Computed values

With r²SCAN+rVV10, we obtain for the reaction Si-H* + Zr(NMe2)4 → Si-Zr(NMe2)3* + HNMe2 (ligand exchange on a hydrogen-ended surface) on Si(111) with a monolayer of hydrogen (one H bound to each top Si) (1.15 nm² supercell) an outward dipole moment of the cell at the transition state relative to the unreacted surface of 0.93 e Å, a net Hirshfeld charge on the reacting Si centre at the saddle point of -0.04 e, a net Hirshfeld charge on the reacting H centre at the saddle point of 0.00 e, a net Hirshfeld charge on the reacting Zr centre at the saddle point of 0.94 e, a net Hirshfeld charge on the reacting N centre at the saddle point of -0.18 e and a reaction-induced change in the cell's outward surface dipole, with any gaseous byproduct removed, relative to the surface before the step of 0.69 e Å.

With r²SCAN+rVV10, we obtain for the etch step (*O)3Si(OSi(CH3)3) + HCl(g) → (*O)3SiCl + Si(CH3)3(OH)(g) (HCl replacing OSi(CH3)3) on amorphous SiO2 with 2.1 OSiMe3 and 2.1 OH per nm² (at the Si that starts bonded to O at 1.59, O at 1.61, O at 1.65 and O at 1.65 Å, whose 1.59 Å bond breaks, 1.45 nm² cell) (remark: one patch of a glass that a learned potential made; one site of one small amorphous model; the saddle covers only a later part of the step) an outward dipole moment of the cell at the TS relative to the unreacted surface of 0.13 e Å.